DFT results

| compound | space group | method | result |
|---|---|---|---|
| K2Cd2Si2O7 | P-31m | r2SCAN | principal component of the electric field gradient at the silicon site 3.85 ×10²¹ V/m²; η$_Q$(Si) 0.00 |
| AmK$_2$P$_4$O$_{12}$ | I$\bar{4}$ | r2SCAN | shortest P–O distance 1.48 angstrom; shortest Am–O distance 2.52 angstrom; shortest K–O distance 2.78 angstrom |
| CsLiCeBr6 | P-31c | r2SCAN+rVV10 | splitting of the top two valence bands 0.00 eV |
| BiAgTi$_4$ | Cmmm | r2SCAN | logarithmic volume derivative of the magnetic moment 1.94; hydrostatic bulk modulus 103 GPa |
| C$_6$S$_4$I$_4$ | P$\bar{1}$ | r2SCAN+rVV10 shifted to the HSE06 gap | refractive index for 589 nm light polarised at an angle of 10° to the a-axis 1.97; n(589 nm) at 20° from c 2.50; refractive index at 589 nm in a direction 20° from the b axis 2.58 |
| AlMn$_5$Cr$_4$ | P4/mmm | r2SCAN | resistivity–mean free path product along the worst axis 28.4 ×10⁻¹⁶ Ω m²; charge-current spin polarization P$_j$ 52 % |
| Cs$_2$(C$_6$HO$_4$Cl$_2$)$_2$(C$_6$H$_2$O$_4$Cl$_2$)·6H$_2$O | P$\bar{1}$ | r2SCAN+rVV10 | single-crystal elastic constant C24 2.5 GPa; single-crystal elastic constant C25 0.2 GPa; single-crystal elastic constant C26 1.1 GPa; single-crystal elastic constant C34 0.4 GPa; single-crystal elastic constant C35 -0.4 GPa; single-crystal elastic constant C36 1.3 GPa |
| Mg$_2$KCs$_2$I$_7$ | I4/mmm | r2SCAN+rVV10 | distance to the convex hull 61 meV/atom; E$_{coh}$ per atom 2.81 eV/atom; ρ$_{calc}$ 4.10 g/cm3; ΔE$_f$ with SOC -1.437 eV/atom |
| HfCr$_2$CaO$_6$ | R3 | r2SCAN+U | distance to the convex hull 69 meV/atom; ρ$_{calc}$ 6.27 g/cm3; ΔE$_f$ with SOC -2.996 eV/atom |
| Na2ZnSbH | P21/m | r2SCAN | electron band mass 0.43 m_0 |
| AuAg$_2$Ba$_6$ | P2$_1$/c | r2SCAN | calculated band gap E$_g$ 0.00 eV |
| Ag$_2$Mg$_{10}$Sr | Fmmm | r2SCAN | Sr 4d PDOS at E$_F$ (states/eV/Sr atom) 1.81; Ag 4d PDOS at E$_F$ (states/eV/Ag atom) 0.051 |